[DFT-r2SCAN] cubic Rb₂YNpO₆ in Fm3̄m: C11 = 230 GPa, C12 = 54.2 GPa, C44 = 52.3 GPa